First-principles data

At the DD-r²SCANH with spin-orbit coupling level, ordered Ga0.5Al0.5Cl2 [P21/c, #14] shows a DD-r²SCANH E_g(min. direct) − E_g(fundamental) of 0.07 eV.
According to DD-r²SCANH with spin-orbit coupling, GaAl2Te3 [C2/m, #12] has a DD-r²SCANH E_g(min. direct) − E_g(fundamental) of 0.13 eV.
At the DD-r²SCANH level, SiS2 [P21/c, #14] shows a DD-r²SCANH E_g(min. direct) − E_g(fundamental) of 0.21 eV.
At the DD-r²SCANH with spin-orbit coupling level, Na2Te4O9 [P-1] shows a DD-r²SCANH E_g(min. direct) − E_g(fundamental) of 0.17 eV.